Task: estimate the transition-state theory on optB88-vdW//r²SCAN+rVV10 (no better than guessing on published processes) result for the initial uptake of HfCl4 after the inhibitor bis(dimethylamino)dimethylsilane (100 Pa; a layer with a one-molecule gap in each cell wherever it stays, which leaves Co(0001) with none) on bare Co(0001) versus amorphous SiO2 with 4.1 OH per nm² (precursor at 10 Pa) (remark: r2SCAN+rVV10 missed its lab check on sticking probabilities; first steps on ideal surfaces, not a film's selectivity; one patch of a glass that a learned potential made; the slab has a lower form; this approach missed its lab check on selectivity; uptake on Co(0001) may be too high; uptake on SiO2 may be too high).
Answer: base-10 logarithm of the uptake rate on Co(0001) relative to SiO2 at 150 °C 0.1 and base-10 logarithm of the uptake rate on Co(0001) relative to SiO2 at 250 °C 0.5